Computed values

Crystal	Space group	Method	Modulus of rigidity (G) [GPa]	Modulus of elasticity in tension [GPa]	lab value
Zr$_{2}$Hg$_{3}$Cd$_{3}$	R$\bar{3}$m	r2SCAN	29	79	-
As2O3	Fdd2	r2SCAN+rVV10	8	21	As2O3 (amorphous): shear modulus = 4.5 GPa, Young's modulus = 11.9 GPa
ZrNi$_{2}$Si$_{2}$	I4/mmm	r2SCAN	89.6	231	-
RuBe	Pm-3m	r2SCAN	110	286	-
Ru$_{3}$O$_{5}$F	Pmn2$_{1}$	PBE	85	228	-
TaCo3B2	P6/mmm	PBE	167	419	-
CdSbO$_{2}$F	P2$_{1}$/m	r2SCAN	16	44	-
Li$_{3}$CrV$_{2}$O$_{6}$	C2/m	r2SCAN+U	82.8	206	-
K$_{2}$BaTa$_{2}$O$_{7}$	I4mm	r2SCAN	70	178	-
EuAgBi	Pnma	r2SCAN	24	61	-
BiAlO$_{4}$	I4$_{1}$md	r2SCAN	90	230	-
BaB$_{8}$C	P4/mmm	PBE	122	290	-
Hg$_{3}$Au$_{2}$S$_{4}$	Pban	r2SCAN+rVV10	9	25	-
LiEuSb	P$\bar{6}$m2	r2SCAN	26.7	64	-
SrWMoO$_{7}$	Aem2	r2SCAN	15	37	-
Li$_{2}$HfP$_{2}$	P$\bar{3}$m1	r2SCAN	57	134	-
EuIr$_{2}$	P6$_{3}$/mmc	r2SCAN	73	194	-
TaW$_{4}$Ge$_{4}$	I4/m	r2SCAN	103	258	-
NaBaW$_{2}$O$_{6}$	P4/mmm	r2SCAN	101	263	-
CrNbN	P4/nmm	PBE	161	406	-
LiEuAs	Pnma	r2SCAN	32	78	-
Co5Ni4Be11	P4/mmm	r2SCAN	137	334	-
NiMn$_{2}$PtO$_{6}$	Cmmm	r2SCAN+U	82	215	-
FeSbO$_{4}$	I4$_{1}$md	r2SCAN+U	103	265	-